Simulation summary

* Zr3PN (Cmcm, orthorhombic): r²SCAN states at the Fermi level per eV per atom of its element (Zr 4d) 0.45, states at the Fermi level per eV per atom of its element (P 3p) 0.081, states at the Fermi level per eV per atom of its element (N 2p) 0.067
* La6Pt4Sn (Cmcm, orthorhombic): r²SCAN states at the Fermi level per eV per atom of its element (La 5d) 0.65, states at the Fermi level per eV per atom of its element (La 4f) 0.081, states at the Fermi level per eV per atom of its element (Pt 5d) 0.061, states at the Fermi level per eV per atom of its element (Sn 5s) 0.021, states at the Fermi level per eV per atom of its element (Sn 5p) 0.34
* Ta2Nb2In (C2/m): r²SCAN states at the Fermi level per eV per atom of its element (Ta 5d) 0.83, states at the Fermi level per eV per atom of its element (Nb 4d) 1.04, states at the Fermi level per eV per atom of its element (In 5s) 0.038, states at the Fermi level per eV per atom of its element (In 5p) 0.27
* Pd2CuAgAu4 (P4/mmm, tetragonal): r²SCAN states at the Fermi level per eV per atom of its element (Pd 4d) 0.30, states at the Fermi level per eV per atom of its element (Cu 3d) 0.10, states at the Fermi level per eV per atom of its element (Ag 4d) 0.045, states at the Fermi level per eV per atom of its element (Au 5d) 0.11
* Ta2Ni3Pt2 (C2/m): r²SCAN states at the Fermi level per eV per atom of its element (Ta 5d) 0.53, states at the Fermi level per eV per atom of its element (Ni 3d) 0.38, states at the Fermi level per eV per atom of its element (Pt 5d) 0.18
* TaNb6Rh2 (C2/m): r²SCAN states at the Fermi level per eV per atom of its element (Ta 5d) 0.88, states at the Fermi level per eV per atom of its element (Nb 4d) 0.63, states at the Fermi level per eV per atom of its element (Rh 4d) 0.51
* Sc4ZnGa (P21/m): r²SCAN states at the Fermi level per eV per atom of its element (Sc 3d) 1.00, states at the Fermi level per eV per atom of its element (Zn 3d) 0.023, states at the Fermi level per eV per atom of its element (Ga 4s) 0.016, states at the Fermi level per eV per atom of its element (Ga 4p) 0.17
* Th4Pt3Au (Imm2): r²SCAN states at the Fermi level per eV per atom of its element (Th 6d) 0.74, states at the Fermi level per eV per atom of its element (Th 5f) 0.21, states at the Fermi level per eV per atom of its element (Pt 5d) 0.097, states at the Fermi level per eV per atom of its element (Au 5d) 0.072
* RaInP (Pnma, orthorhombic): r2SCAN+rVV10 states at the Fermi level per eV per atom of its element (Ra 6d) 0.021, states at the Fermi level per eV per atom of its element (In 5s) 0.018, states at the Fermi level per eV per atom of its element (In 5p) 0.032, states at the Fermi level per eV per atom of its element (P 3p) 0.018
* Zr3PbO (Cmcm, orthorhombic): r²SCAN states at the Fermi level per eV per atom of its element (Zr 4d) 0.98, states at the Fermi level per eV per atom of its element (Pb 6s) 0.022, states at the Fermi level per eV per atom of its element (Pb 6p) 0.22, states at the Fermi level per eV per atom of its element (O 2p) 0.11
* TaNi2Te2Se (P2_1/m, monoclinic): r2SCAN+rVV10 states at the Fermi level per eV per atom of its element (Ni 3d) 0.46, states at the Fermi level per eV per atom of its element (Ta 5d) 0.41, states at the Fermi level per eV per atom of its element (Te 5s) 0.007, states at the Fermi level per eV per atom of its element (Te 5p) 0.29, states at the Fermi level per eV per atom of its element (Se 4p) 0.10
* ordered Hf0.5Zr0.5Rh (Cmcm, orthorhombic): r²SCAN states at the Fermi level per eV per atom of its element (Hf 5d) 0.27, states at the Fermi level per eV per atom of its element (Zr 4d) 0.36, states at the Fermi level per eV per atom of its element (Rh 4d) 0.22